Calculated properties

1. Ca₂Co₂Ga (space group Immm): r2SCAN+SOC magnetocrystalline anisotropy K 0.22 MJ/m³, magnetocrystalline anisotropy energy 0.066 meV per magnetic atom
2. Ni₅RhPt₄ (space group P4/mmm): r2SCAN+SOC Rh orbital moment for magnetization along the c axis 0.071 μB, orbital moment μ_L of Rh for spins parallel to the a axis 0.075 μB
3. CrZn₂Al (space group P4/mmm): r2SCAN+SOC Cr orbital moment for magnetization along the c axis -0.013 μB, orbital moment μ_L of Cr for spins parallel to the a axis -0.015 μB
4. Mo2CoB2 (space group P4/mbm): r2SCAN Mo 4d partial density of states at the Fermi level per eV per Mo atom 0.56, Co 3d partial density of states at the Fermi level per eV per Co atom 0.95, B 2p partial density of states at the Fermi level per eV per B atom 0.055
5. I-42d CdSiAs2(101) on I-42d AgGaS2(101): r2SCAN+rVV10 with dielectric-dependent hybrid r2SCAN band edges (remark: this method missed its lab check) hole barrier from CdSiAs₂ into AgGaS₂ 0.53 eV, electron barrier from AgGaS₂ into CdSiAs₂ -0.58 eV
6. KBeP₃O₉ (space group P2₁2₁2₁), absolute temperature 300 K: r2SCAN lattice contribution to the thermal conductivity along a within one grain of size 100 nm 1.6 W/mK, κ_L ∥ b (within one 100 nm grain) 1.5 W/mK
7. C₁₀H₁₀Br₄Cl₂CuN₂ (space group C2/c): r2SCAN+rVV10 shifted to the HSE06 gap optical absorption edge at 10 μm⁻¹ (direct transitions only) 2.32 eV
8. K₂AuVS₄ (space group Fddd), 197Au Mössbauer spectrum: r2SCAN+rVV10 Au quadrupole splitting -1.65 mm/s, electric field gradient (EFG) V_zz at gold nuclei -15.5 ×10²¹ V/m², EFG asymmetry parameter η at the Au site 0.15